surface reaction CH₃C(CH)OH_ads → CH₃C(CH)O_ads + H_ads on single-crystal Ru(10-15) / r2SCAN+rVV10//rev-vdW-DF2 (remark: not checked against measurements) / reaction energy (each species adsorbed separately): -0.77 eV